Simulation summary

Within DFT (r2SCAN), B3 In2 in P21/c is found to have a net magnetic moment of 0.00 μB per atom.
β-NaAlO2 was studied in DFT (r2SCAN), where its density equals 2.77 g/cm³ and its cohesive energy equals 5.40 eV/atom. In the lab, it shows a density of 2.693 g/cm³ (β).